First-principles data

hexagonal Hf₂₄CsSb₂₀Te₈ (space group P-6m2, hexagonal) by r2SCAN → weighted surface energy of the Wulff shape 0.22 J/m2, area fraction of the dominant facet family in the Wulff shape 81 %, flatness of the Wulff polyhedron 8, elongation of the equilibrium crystal habit 1, sphericity of the Wulff shape 0.49